Simulation summary

barium calcium tungsten oxide Ba2CaWO6 (C2/m); HSE06; formation energy from the elements: -2.9 eV atom⁻¹
H1 Se2 Ta1 (R3m); PBEsol on HSE06 bands + spin-orbit coupling; orientation-averaged electron mobility at 300 K: 505.0 cm² V⁻¹ s⁻¹; basal-plane component of the electron mobility tensor at 300 K: 459.1 cm² V⁻¹ s⁻¹; electron mobility μe in the c direction at 300 K: 596.9 cm² V⁻¹ s⁻¹
SrCaRhGa (R3m); MS-B86bl; D(E) averaged from about 0.2 eV below to about 0.2 eV above EF: 0.690 states/eV per atom; average band velocity magnitude at EF: 4.592 10⁵ m/s
Ba2 Ca1 S1 Se3 Sn1 (Pm); r2SCAN (remark: doubtful); electron effective mass: 0.47 m_0